Calculated properties

PET-OMat-S (machine-learned potential) predicts that ordered PtGe0.25Si0.75 in Pm, #6 has a V/N of 15.7 Å^3/atom.

PBE gives Ge5C3 in P-43m, #215 a frequency of the lowest Γ-point optical mode (negative values denote imaginary frequencies) of 138.6 cm^-1.

PBEsol gives hexagonal close-packed Y a frequency of the lowest Γ-point optical mode (negative values denote imaginary frequencies) of 89.93 cm^-1.

vdW-DF-cx predicts that BaMgAsF in P4/nmm has a formation energy of -2.25 eV atom⁻¹.